{"formula": "F-43m TiNiSn(110) on Fd-3m ZnAl2O4(110)", "xc": "r2SCAN+rVV10 with HSE06 band edges", "band offset VBM(TiNiSn) − VBM(ZnAl2O4) [eV]": 3.21, "band offset CBM(TiNiSn) − CBM(ZnAl2O4) [eV]": -2.23}
{"formula": "tetragonal PbTiO3 (100)/BaWO4 (001)", "xc": "r2SCAN+rVV10 with HSE06 band edges", "band offset VBM(PbTiO3) − VBM(BaWO4) [eV]": 2.43, "band offset CBM(PbTiO3) − CBM(BaWO4) [eV]": -0.929}
{"formula": "Ia-3 Y2O3(110) on P21/m HfSe3(001)", "xc": "r2SCAN+rVV10 with HSE06 band edges", "band offset VBM(Y2O3) − VBM(HfSe3) [eV]": -0.662, "band offset CBM(Y2O3) − CBM(HfSe3) [eV]": 4.19}
{"formula": "ThNiSn (100)/tetragonal BaTiO3 (100)", "xc": "r2SCAN+rVV10 with HSE06 band edges", "band offset VBM(ThNiSn) − VBM(BaTiO3) [eV]": 3.22, "band offset CBM(ThNiSn) − CBM(BaTiO3) [eV]": 0.173}
{"formula": "La2SiO5 (010)/SnO2 (100), coincidence cell 3", "xc": "r2SCAN+rVV10 with HSE06 band edges", "band offset VBM(La2SiO5) − VBM(SnO2) [eV]": 0.607, "band offset CBM(La2SiO5) − CBM(SnO2) [eV]": 4.00}
{"formula": "CuInSe2 (101)/AlSb (110)", "xc": "r2SCAN+rVV10 with HSE06 band edges", "band offset VBM(CuInSe2) − VBM(AlSb) [eV]": -0.285, "band offset CBM(CuInSe2) − CBM(AlSb) [eV]": -1.10}
{"formula": "P21/c HfO2(111) on P-4m2 AlInAs2(100) [zincblende (110)]", "xc": "r2SCAN+rVV10 with HSE06 band edges", "band offset VBM(HfO2) − VBM(AlInAs2) [eV]": -3.61, "band offset CBM(HfO2) − CBM(AlInAs2) [eV]": 0.657}
{"formula": "KO (110)/RuSi (110)", "xc": "r2SCAN+rVV10 with HSE06 band edges", "band offset VBM(KO) − VBM(RuSi) [eV]": -1.45, "band offset CBM(KO) − CBM(RuSi) [eV]": 2.09}
{"formula": "Ag2BaGeS4 (001)/RbBr (100)", "xc": "r2SCAN+rVV10 with HSE06 band edges", "band offset VBM(Ag2BaGeS4) − VBM(RbBr) [eV]": 2.17, "band offset CBM(Ag2BaGeS4) − CBM(RbBr) [eV]": -1.56}
{"formula": "Pmn21 Ag3PSe4(010) on P-3m1 Ac2O3(0001)", "xc": "r2SCAN+rVV10 with HSE06 band edges", "band offset VBM(Ag3PSe4) − VBM(Ac2O3) [eV]": 0.559, "band offset CBM(Ag3PSe4) − CBM(Ac2O3) [eV]": -2.99}
{"formula": "InGa3N4 (010) [wurtzite (11-20)]/SrTiO3 (100)", "xc": "r2SCAN+rVV10 with HSE06 band edges", "band offset VBM(InGa3N4) − VBM(SrTiO3) [eV]": 1.19, "band offset CBM(InGa3N4) − CBM(SrTiO3) [eV]": 0.0426}
{"formula": "InGaP2 (001) [zincblende (100)]/Ca2ZnN2 (001)", "xc": "r2SCAN+rVV10 with HSE06 band edges", "band offset VBM(InGaP2) − VBM(Ca2ZnN2) [eV]": 0.129, "band offset CBM(InGaP2) − CBM(Ca2ZnN2) [eV]": 0.311}
{"formula": "KCl (110)/NaO (10-10)", "xc": "r2SCAN+rVV10 with HSE06 band edges", "band offset VBM(KCl) − VBM(NaO) [eV]": -2.64, "band offset CBM(KCl) − CBM(NaO) [eV]": -0.0229}
{"formula": "RbH (110)/cubic CdSe (110), coincidence cell 3", "xc": "r2SCAN+rVV10 with HSE06 band edges", "band offset VBM(RbH) − VBM(CdSe) [eV]": -0.866, "band offset CBM(RbH) − CBM(CdSe) [eV]": 1.65}
{"formula": "Cs2Se3 (110)/GaAs (111)B, coincidence cell 2", "xc": "r2SCAN+rVV10 with HSE06 band edges", "band offset VBM(Cs2Se3) − VBM(GaAs) [eV]": -0.688, "band offset CBM(Cs2Se3) − CBM(GaAs) [eV]": -0.356}
{"formula": "YSF (10-10)/BaSnO3 (110), coincidence cell 2", "xc": "r2SCAN+rVV10 with HSE06 band edges", "band offset VBM(YSF) − VBM(BaSnO3) [eV]": 1.31, "band offset CBM(YSF) − CBM(BaSnO3) [eV]": 2.26}
{"formula": "R-3m TlBiS2(10-14) on Pnma Cs2S(001), fit 2", "xc": "r2SCAN+rVV10 with HSE06 band edges", "band offset VBM(TlBiS2) − VBM(Cs2S) [eV]": 0.951, "band offset CBM(TlBiS2) − CBM(Cs2S) [eV]": -1.87}
{"formula": "SrIn2P2 (10-10)/BaSnO3 (110)", "xc": "r2SCAN+rVV10 with HSE06 band edges", "band offset VBM(SrIn2P2) − VBM(BaSnO3) [eV]": 3.17, "band offset CBM(SrIn2P2) − CBM(BaSnO3) [eV]": 1.59}
{"formula": "KNbO3 (010)/CuGaSe2 (110)", "xc": "r2SCAN+rVV10 with HSE06 band edges", "band offset VBM(KNbO3) − VBM(CuGaSe2) [eV]": -3.08, "band offset CBM(KNbO3) − CBM(CuGaSe2) [eV]": -1.15}
{"formula": "SrGa2Te4 (110)/GaGeTe (0001), coincidence cell 2", "xc": "r2SCAN+rVV10 with HSE06 band edges", "band offset VBM(SrGa2Te4) − VBM(GaGeTe) [eV]": -1.18, "band offset CBM(SrGa2Te4) − CBM(GaGeTe) [eV]": -1.14}
{"formula": "HgI2 (001)/MoSe2 (0001)", "xc": "r2SCAN+rVV10 with HSE06 band edges", "band offset VBM(HgI2) − VBM(MoSe2) [eV]": -0.851, "band offset CBM(HgI2) − CBM(MoSe2) [eV]": -0.483}
{"formula": "Sr2TiO4 (110)/MgWO4 (010)", "xc": "r2SCAN+rVV10 with HSE06 band edges", "band offset VBM(Sr2TiO4) − VBM(MgWO4) [eV]": 0.917, "band offset CBM(Sr2TiO4) − CBM(MgWO4) [eV]": -0.362}
{"formula": "trigonal La2O3 (01-11)/Nd2O3 (01-11)", "xc": "r2SCAN+rVV10 with HSE06 band edges", "remark": "4f levels left out", "band offset VBM(La2O3) − VBM(Nd2O3) [eV]": -0.206, "band offset CBM(La2O3) − CBM(Nd2O3) [eV]": -0.205}
{"formula": "hexagonal BN (0001)/InGaN2 (010) [wurtzite (10-10)]", "xc": "r2SCAN+rVV10 with HSE06 band edges", "band offset VBM(BN) − VBM(InGaN2) [eV]": -0.497, "band offset CBM(BN) − CBM(InGaN2) [eV]": 3.43}
{"formula": "NaCl (100)/SrN2O6 (100)", "xc": "r2SCAN+rVV10 with HSE06 band edges", "band offset VBM(NaCl) − VBM(SrN2O6) [eV]": 2.24, "band offset CBM(NaCl) − CBM(SrN2O6) [eV]": 3.14}
{"formula": "RbLaO2 (0001)/CuGaS2 (101)", "xc": "r2SCAN+rVV10 with HSE06 band edges", "band offset VBM(RbLaO2) − VBM(CuGaS2) [eV]": 1.32, "band offset CBM(RbLaO2) − CBM(CuGaS2) [eV]": 3.88}
{"formula": "MgO2H2 (0001)/InP (111)B", "xc": "r2SCAN+rVV10 with HSE06 band edges", "band offset VBM(MgO2H2) − VBM(InP) [eV]": -3.56, "band offset CBM(MgO2H2) − CBM(InP) [eV]": 1.60}
{"formula": "InP (110)/Si2CN4 (100)", "xc": "r2SCAN+rVV10 with HSE06 band edges", "band offset VBM(InP) − VBM(Si2CN4) [eV]": 1.12, "band offset CBM(InP) − CBM(Si2CN4) [eV]": -3.27}
{"formula": "SrTa2O6 (100)/HfSe3 (001)", "xc": "r2SCAN+rVV10 with HSE06 band edges", "band offset VBM(SrTa2O6) − VBM(HfSe3) [eV]": -1.75, "band offset CBM(SrTa2O6) − CBM(HfSe3) [eV]": 2.23}
{"formula": "Pnnm FeP2(101) on Pnnm RuP2(101)", "xc": "r2SCAN+rVV10 with HSE06 band edges", "band offset VBM(FeP2) − VBM(RuP2) [eV]": -0.452, "band offset CBM(FeP2) − CBM(RuP2) [eV]": 0.116}
{"formula": "K2PtCl6 (111)/Tl2PtCl6 (111)", "xc": "r2SCAN+rVV10 with HSE06 band edges", "band offset VBM(K2PtCl6) − VBM(Tl2PtCl6) [eV]": -0.333, "band offset CBM(K2PtCl6) − CBM(Tl2PtCl6) [eV]": 0.0312}
{"formula": "P42/ncm AuI(001) on P63/mmc MoTe2(0001)", "xc": "r2SCAN+rVV10 with HSE06 band edges", "band offset VBM(AuI) − VBM(MoTe2) [eV]": -0.136, "band offset CBM(AuI) − CBM(MoTe2) [eV]": 0.758}